First-principles data

formula  system  method  remark  result
amorphous InGaZnO4  In atom (bonded to 4 O; 3.33 Å from the defect) at an O vacancy holding one H (charge +1; as H on metal; the missing O was bonded to 2 Ga and 1 Zn; nearest metals Ga at 1.8 Å, Zn at 2.0 Å, Ga at 2.8 Å, Zn at 3.2 Å and In at 3.3 Å)  LAK on r2SCAN geometries  such values missed their lab check, which had only other elements; a learned potential made the glass  quadrupole coupling C_Q of ¹¹⁵In 201 MHz
a free-standing (0001) film of 4 cation layers cut from wurtzite (P63mc) GaN  2×2 cell, with 3 × (OH⁻ added on the positive face and H⁺ added on the negative face) per 35 Å² cell  LDA on r2SCAN+rVV10 geometries  not checked against measurements  surface energy (mean of both faces, relative to the crystal and free H2O at 0 K) 0.16 J/m²; energy relative to the bulk wurtzite (P63mc) phase and free H2O at 0 K 44.0 meV per cation
a regular Ga-O bond near the interface of amorphous HfO2 on amorphous InGaZnO4  1.4 Å into the amorphous InGaZnO4 from interface 1, total charge 0, reaction: among the atoms of Ga-O + HF, a step that breaks Ga-O, In-O, In-O, In-O, In-F, In-O, In-O, Zn-O, Zn-O, O-Hf, O-Hf and Hf-O and forms Ga-F, Ga-O, Ga-O, Ga-O, In-O, In-O, In-O, In-O, Zn-O, O-Hf, Hf-O, Hf-O and Hf-H  r²SCAN  one path at one site in one model; may include a change elsewhere in the stack; not checked against measurements  energy of the initial state relative to the neutral site alone and HF in the gas -1.16 eV; energy of the final state relative to the neutral site alone and HF in the gas 0.01 eV
Si3N4  recoiling Si atom, β-Si3N4 structure, bonded to 4 N, 182-atom cell at 0 K, kicked along [-0.23 -0.31 0.54 1], 41° from pointing at a bonded neighbour, on a line that passes 0.8 Å from the N atom 3.8 Å ahead, one trajectory after a recoil of 56.3 eV  r2SCAN molecular dynamics  -  potential energy over the perfect crystal's (at 3.44 fs) 6.92 eV; potential energy over the perfect crystal's (at 5.21 fs) 10.38 eV; potential energy over the perfect crystal's (at 7.74 fs) 10.84 eV; potential energy over the perfect crystal's (at 11.11 fs) 16.24 eV; potential energy over the perfect crystal's (at 16.32 fs) 30.87 eV; potential energy over the perfect crystal's (at 25.23 fs) 27.27 eV